Simulation summary

zinc blende GaP in F-43m, no. 216, gallium vacancy defect (v_Ga), spin magnetic moments of 3 and 2 μB in charge states 0 and -1, respectively / HSE06 (remark: the spin is unsure; such values missed their lab check) / emission width at 0 K (electron capture at charge 0) 0.17 eV / emission width at 0 K (hole capture at charge -1) 0.14 eV
orthorhombic Sb2Se3 in Pnma, interstitial Mg / DD-RSH-CAM (remark: a lower state may be missing; the guest may have taken a host atom's site; this method missed its lab check) / transition level above valence band (+2/0) 1.01 eV / transition level below conduction band (+2/0) 0.37 eV
ZrAl3 in I4/mmm, no. 139, free-standing [100] NW (diameter 1.15 nm), D023, Al18Zr6 per 24-atom repeat, 300 K, conduction along the wire / RPBE on rescaled r2SCAN geometries (remark: not checked against measurements; functionals differ widely on its moments) / ballistic conductance 3.44 G₀ / ballistic conductance per cross-sectional area 0.252 ×10¹⁵ S/m² / ratio to the bulk's ballistic conductance per area 0.590 / ratio to the bulk's conductivity (at the same constant relaxation time) 0.214 / share of the ballistic conductance in the majority spin channel 52 %
Ta(NH2)I5* dissociation to Ta(NH)I5* + H* over ε-TaN(10-11) with N termination / r2SCAN+rVV10//rev-vdW-DF2 (remark: the same calculation in rev-vdW-DF2 missed its lab check; only an estimate, as no saddle converged) / activation barrier from the adsorbed reactant 0.38 eV
Rh at the bcc Mo Σ11 (332)[1-10] symmetric tilt boundary, on the most open Mo site of the GB, 1 solute/0.93 nm² / r2SCAN (remark: this method missed its lab check) / segregation energy from a substitutional site in bulk Mo (negative if bound) -0.69 eV
β-Si3N4(0001) with 6.0 OH and 6.0 NH per nm², etch step (*N)Si(OH)3 + H2O(g) → *NH + Si(OH)4(g) (H2O breaking the last Si-N back bond; once the site has reacted with 2 H2O), 1.50 nm² cell / transition-state theory on HSE06-D3(BJ)//r2SCAN+rVV10 (remark: r2SCAN+rVV10 missed its lab check on barriers; the reference surface relaxed to a lower form; the surface is metastable, as it has a lower form) / log10 of the rate of crossing the barrier in s⁻¹ (from the gas at 1 Torr, per free site, 25 °C) -21.2 / log10 of the rate of crossing the barrier in s⁻¹ (from the gas at 1 Torr, per free site, 250 °C) -11.5 / log10 of the rate of crossing the barrier in s⁻¹ (from the gas at 1 Torr, per free site, 600 °C) -6.2 / log10 of the rate constant of crossing the barrier in s⁻¹ (from the adsorbed state, 25 °C) -19.9 / log10 of the rate constant of crossing the barrier in s⁻¹ (from the adsorbed state, 250 °C) -6.1 / log10 of the rate constant of crossing the barrier in s⁻¹ (from the adsorbed state, 600 °C) 1.3
non-crystalline InGaZnO4, H atom (neighbours Zn at 1.69 Å (which has 3 O), Zn at 1.77 Å (3 O); nearest O at 2.63 and 2.79 Å) at an O vacancy holding one H (charge 0; as H on metal; the missing O was bonded to 1 Ga and 3 Zn; nearest metals Zn at 1.7 Å, Zn at 1.9 Å, Ga at 2.1 Å, Zn at 2.2 Å and In at 3.4 Å) / r2SCAN (remark: a learned potential made the glass; it may ionize in a larger cell; this form is never the stable one in HSE06) / net s spin on the atom (in its PAW sphere) 0.061 electrons
α-cristobalite SiO2 (101) with silanol number αOH = 4.9 nm⁻² (single silanols), surface O atom (bonded to Si, and to Ta of the adsorbate; 0.1 Å above the adsorbate-free surface's top heavy atom) beside the adsorbed product of the step O-Ta(NMe2)4* + H → O-Ta(NMe2)3(NMeCH2)* + H2 (earlier: Ta(NMe2)5 binds at O-H and loses NMe2 as HNMe2), surface coverage 0.61 nm⁻² / r2SCAN+rVV10 (remark: the product may have lower forms) / bond length O-Si 1.59 Å / bond length O-Ta (to the adsorbate) 2.00 Å
amorphous Al2O3 with a surface OH density of 7.2 nm⁻², intact adsorbed tricarbonyl(2,3-dimethylbutadiene)ruthenium, surface coverage 0.90 nm⁻² / r2SCAN on r2SCAN+rVV10 geometries (remark: one small patch, and a learned potential made the glass; the surface is metastable, as it has a lower form) / shift of the vacuum level by the adsorbate (relative to the adsorbate-free surface) -0.21 eV
LaF3(0001) slab, ligand transfer F* + B(NMe2)3 → NMe2* + BF(NMe2)2, which hands NMe2 to a top La atom (originally bonded to 9 F), in-plane supercell area: 1.33 nm2 / HSE06-D3(BJ)//r2SCAN+rVV10 (remark: r2SCAN+rVV10 missed its lab check on barriers; a higher saddle may lie on the way; a lower path may exist; other bonds change too) / activation barrier (from the adsorbed state) 1.82 eV / transition-state energy (relative to the separated reactants) 0.85 eV / reverse barrier (from the adsorbed products) 0.29 eV / overall barrier (largest rise from any state to a later one, desorption included) 2.07 eV
solid C8H18S2Te (SMILES CC(C)(C)S[Te]SC(C)(C)C), molecular crystal in the C2/c structure, primitive cell of 2 formula units / r2SCAN-D4//rev-vdW-DF2 (remark: the same calculation in rev-vdW-DF2 missed its lab check on differences between like compounds) / static sublimation energy (no vibrations) 90.7 kJ/mol / sublimation enthalpy at 298 K 86.2 kJ/mol / D4 dispersion part of the static sublimation energy 59.1 kJ/mol
amorphous oxide of Ga and Zn in the atomic ratio 1:1, O atom (bonded to 3 Ga and 1 Zn at 1.92 to 2.18 Å), quenched sample no. 3, free of defects / HSE06 on r2SCAN geometries (remark: such values missed their lab check; a learned potential made the glass) / quadrupole coupling C_Q of ¹⁷O 2.82 MHz
initially bare Cu(100), after adsorbing 11.8 F per nm², 1.01 nm² cell / r2SCAN+rVV10 (remark: a rebuilt layer, which a real surface needn't reach; from a provisional projection) / mean ICOHP of the intact back bonds to Cu before the modification (lifted surface Cu bonded to 4 F of the added atoms) -1.09 eV / mean ICOHP of the intact back bonds to Cu after the modification (lifted surface Cu bonded to 4 F of the added atoms) -0.11 eV
anatase TiO2 with 1 B for Ti and 1 Ta for Ti in 16 formula units, lowest arrangement found, stress-free, space group P1, the ideal anatase cell's axes a ≤ b / PBEsol (remark: not checked against measurements; includes local shifts around the defects) / mean polar displacement of Ti along a 0.010 Å / mean polar displacement of Ti along b 0.007 Å / mean polar displacement of Ti along c 0.004 Å
3C-SiC in F-43m, F on C's site, net spin 1 μB at charge +2 and 0 μB at charge +1 / HISS (remark: such values missed their lab check) / vertical emission energy if radiative (electron capture at charge +2) 0.61 eV / vertical photoionization energy (electron release from charge +1) 2.41 eV / vertical emission energy if radiative (hole capture at charge +1) 0.34 eV / vertical photoionization energy (hole release from charge +2) 2.15 eV
interstitial Ga near the a-Al2O3/a-InGaZn4O7 interface, 6.7 Å into the amorphous InGaZn4O7 from interface 2, bonded to 5 O at charge +3 / HSE06 (remark: one site in one model; the defect moves or rebonds away from this site) / net spin moment (charge state +3) 0.00 μB / length of the Ga atom's shortest bond, to O (charge state +3) 1.856 Å / intrinsic atomic orbital (IAO) charge of the Ga atom (charge state +3) 0.97 e
intermediate of the gas-phase ligand exchange Mo(CH2CHCH2)Cp(CO)2 + GeH4 → MoHCp(CO)2 + GeH3CH2CHCH2, S = 0, has the new Mo–H bond and the Mo–C bond to be cleaved, lacks the other reacting bonds / ωB97X-D3(BJ) / entropy at 298 K and 1 bar relative to the separated reactants -129.9 J/(mol K) / Mo-Ge distance (additional bond between the two reactants) 2.56 Å / Mo-Ge Mayer bond order (additional bond between the two reactants) 0.83 / C-Ge distance (additional bond between the two reactants) 3.05 Å / C-Ge Mayer bond order (additional bond between the two reactants) 0.12 / total Hirshfeld charge on the first reactant's atoms 0.17 e
rutile GeO2, arsenic–fluorine defect pair (As_Ge–F_O), charge +1, spin 1/2, about Cs symmetry, nucleus: O with 1 As at 1.78 Å and 2 Ge at 1.93 to 1.95 Å, 1.78 Å from the atom with the most spin / HSE06 (remark: this charge is never the stable one) / isotropic ¹⁷O hyperfine coupling a -22.6 MHz / axial ¹⁷O hyperfine coupling b (A∥ = a + 2b) -5.52 MHz / quadrupole coupling eQVzz/h of ¹⁷O 8.48 MHz / field-gradient asymmetry η 0.49 / net spin on the atom (in its Voronoi cell) 0.028 electrons / net s spin on the atom (in its PAW sphere) 0.003 electrons
wurtzite AlN, beryllium–zirconium defect pair (Be_Al–Zr_Al), charge +1, spin 1/2, about C1 symmetry, nucleus: Zr with 5 N at 2.02 to 2.90 Å, part of the defect, 3.79 Å from the atom with the most spin / PBEsol on HSE06 geometries (remark: the isotropic part is numerically unsure by about 3 MHz; the isotropic part lacks core polarization) / isotropic ⁹¹Zr hyperfine coupling a 0.67 MHz
Si-I, tin–copper defect pair (Sn_Si–Cu_i), spin magnetic moments of 0 and 1 μB in charge states +1 and 0, respectively / r2SCAN (remark: depends on the cell's size; such energies were too low in their lab check) / vertical emission energy if radiative (electron capture at charge +1) 0.08 eV / vertical photoionization energy (electron release from charge 0) 0.10 eV / vertical emission energy if radiative (hole capture at charge 0) 0.68 eV / vertical photoionization energy (hole release from charge +1) 0.69 eV
BH3 coadsorbed with acac on Ir(111) (acac preadsorbed at 1.9 nm⁻²), 1.61 nm² cell, acac: acetylacetonate / r2SCAN+rVV10//rev-vdW-DF2 (remark: the same calculation in rev-vdW-DF2 missed its lab check on clean surfaces; the clean surface's cell may differ in width) / change in adsorption energy from the clean surface (positive if weaker) 0.13 eV
hydroxylated anatase TiO2(001) slab with 4.7 terminally bound OH per nm² of surface, surface Ti atom (bonded to 4 O, and to S of the adsorbate; 1.5 Å below the adsorbate-free surface's top heavy atom) beside the adsorbed product of the step OH* + H2S → SH* + H2O, surface coverage 0.78 nm⁻² / r2SCAN+rVV10 (remark: the real surface's full reconstruction is left out; the product may have lower forms) / shortest bond length Ti-O 1.75 Å / longest bond length Ti-O 2.01 Å / bond length Ti-S (to the adsorbate) 2.38 Å
wurtzite Al0.67Sc0.33N(0001) film sandwiched between Ti-terminated TiN(111) electrodes under short-circuit conditions, 8 cation planes thick, ordered alloy with zigzag chains of the rarer cation, rock-salt TiN strained to fit the film, abrupt single-domain model, with Mo in place of the metal of the electrode's first plane at its top interface / r2SCAN+rVV10 (remark: not checked against measurements; the electrode is strained by up to 5.6%; an electrode reconstructed; such voltages were far off in lab checks, mostly with the wrong sign) / built-in voltage (top electron barrier minus bottom, at zero displacement field) 0.09 V
wurtzite GaN, boron–cadmium defect pair (B_Ga–Cd_Ga), charge 0, spin 1/2, about C1 symmetry, nucleus: Cd with 4 N at 2.14 to 2.35 Å, part of the defect, 2.35 Å from the atom with the most spin / HSE06 (remark: the isotropic part lacks core polarization) / principal ¹¹¹Cd hyperfine value (smallest in size) 281 MHz / principal ¹¹¹Cd hyperfine value (middle in size) 398 MHz / principal ¹¹¹Cd hyperfine value (largest in size) 405 MHz
amorphous oxide of In and Ga in the atomic ratio 1:1, O atom (bonded to 2 In and 1 Ga; 2.37 Å from the defect) at an O vacancy holding one H (charge +1; as H on metal; the missing O was bonded to 2 In and 2 Ga; nearest metals Ga at 1.6 Å, In at 2.2 Å, In at 2.3 Å, Ga at 2.6 Å and Ga at 3.6 Å) / LAK on r2SCAN geometries (remark: such values missed their lab check; a learned potential made the glass) / quadrupole coupling C_Q of ¹⁷O 4.51 MHz
the reaction SiH2Cl2* → SiH2Cl* + Cl* on Si-terminated TaSi2(10-12) precovered with 7.9 CH3O per nm², 1.53 nm² cell / harmonic transition-state theory on r2SCAN+rVV10//rev-vdW-DF2 (remark: the same calculation in rev-vdW-DF2 missed its lab check on clean surfaces' barriers; the layer has a lower arrangement that the search missed; the saddle has no imaginary mode on a rigid slab; the surface itself rearranges; counts from the reactant's rearranged layer; the top may be too high, as its layer is in a higher form than the reactant's; the search may have missed a lower arrangement of the layer; may include a further rebuilding of the surface; a lower path, on which other bonds change too, may exist; the barrier may be too low, as DFT didn't follow the whole path) / log10 of the reaction probability per collision from the gas (300 °C, if the layer doesn't block it) -10.4
(111) surface of germanium with one H atop every top-layer Ge atom, etch step (*Ge)GeH2(OH) + H(g) → *Ge• + GeH3(OH)(g) (H• breaking the last Ge-Ge back bond), in-plane supercell area: 1.25 nm2 / HSE06-D3(BJ)//r2SCAN+rVV10 with a ωB97M-V cluster correction (remark: r2SCAN+rVV10 missed its lab check on barriers; no saddle was found; semilocal DFT tends to lower or remove radicals' barriers) / overall barrier (largest rise from any state to a later one, desorption included) 0.30 eV
gaseous Pt(CO)2(OH2), name: aquadicarbonylplatinum / binary-encounter-Bethe (BEB) theory on G0W0 levels//ωB97X-D3(BJ) (remark: not checked against measurements) / total electron-impact ionization cross section at 70 eV 16.2 Å² / total electron-impact ionization cross section at 100 eV 16.2 Å² / total electron-impact ionization cross section at 200 eV 13.4 Å² / total electron-impact ionization cross section at 500 eV 8.19 Å² / total electron-impact ionization cross section at 1000 eV 5.05 Å²
CuAu-I ordered In0.5Ga0.5As in P-4m2, no. 115, zinc–hydrogen defect pair (Zn_Ga–H_i), In and Ga in alternate (001) planes (the real alloy is mostly random), charge 0, atom: As with 1 Zn at 2.39 Å, 1 Ga at 2.45 Å and 2 In at 2.61 Å, 2.4 Å from the defect / HSE06 ΔSCF on r2SCAN geometries (remark: such values missed their lab check; one k-point can split like atoms by about 0.3 eV) / core-level As 3d binding-energy shift (relative to the perfect crystal) -0.20 eV
Zr in P6_3/mmc, no. 194, substitutional hafnium atom (Hf_Zr) / r2SCAN (remark: not checked against measurements) / solution energy (against bulk Hf) 0.01 eV
aqueous cleavage of the Hf-O bond of Hf(OH)3-OTi(OH)3 (a cluster model of doped or mixed HfO2) by F⁻, 1 M etchant, 3 more waters treated explicitly, bond from the metal to the incoming group forms first / r2SCAN-D4/SMD//B3LYP-D4 (remark: this method missed its lab check; includes the metal's uptake of water; the metal may hold too few waters; forms with a further bridge, which can be much lower, were left out) / Gibbs energy of the first transition state relative to the separated reactants (Hf-F forms, 25 °C) -18.4 kJ/mol / Gibbs energy of the intermediate relative to the separated reactants (with the bond whole and a new group other than water on the metal, 25 °C) -77.1 kJ/mol / Gibbs energy of the second transition state relative to the separated reactants (Hf-O breaks, 25 °C) -19.2 kJ/mol / Gibbs energy of the product complex relative to the separated reactants (25 °C) -50.3 kJ/mol
reaction NiCl2* → NiCl* + Cl* on Ni-terminated δ-Ni2Si(100) (axes b < a < c) precovered with 5.7 Cl per nm², periodic surface cell of 1.05 square nanometres / harmonic transition-state theory on optB88-vdW//rev-vdW-DF2 (remark: the same calculation in rev-vdW-DF2 missed its lab check on clean surfaces' barriers; an adsorbed state may be short-lived; the saddle has no imaginary mode on a rigid slab) / log10 of the backward rate constant in s⁻¹ (300 °C, per site at unit coverages) 5.5